Calculated properties

1. Tl2Ti7Cr2O19 (C2/m, #12): r²SCAN net moment 0.2 μB per atom
2. Sb2Se (P4/nmm, #129): PBE+D3(BJ) volume 25 Å³ per atom